DFT results

| Compound | Space group | System | Theory | Remark | Calculated smallest direct gap [eV] |
|---|---|---|---|---|---|
| hexagonal Ca1 Li1 P1 | P6̄2m, #189 | +2% equibiaxial strain in (0001) | rSCAN | - | 1.755 |
| antifluorite dilithium telluride | Fm3̄m, #225 | - | GW (G0W0@PBE) | - | 4.573 |
| rhombohedral magnesium metastannate | R32, #155 | - | HSE06@PBE | - | 4.048 |
| tetragonal Ge1 Sc2 Te4 | I4̄m2, #119 | - | DFT-PBEsol | doubtful: the gap is so narrow that the bands may be crossed or inverted | 0.089 |
| monoclinic Hf2 S7 Sn2 Te1 | Cm, #8 | pressurized to 2 GPa | LAK | - | 0.379 |
| rhombohedral Cd2 Ge1 O6 Si1 | R3, #146 | under uniaxial strain of +2.4% in the [0001] direction | DFT-HSE06 | - | 3.703 |
| trigonal Bi2 Mg2 Sr1 | P3̄m1, #164 | - | DFT-PBEsol | - | 0.586 |
| trigonal Cd1 Hf1 N1 Sb1 | P3m1, #156 | - | HSEsol | - | 1.053 |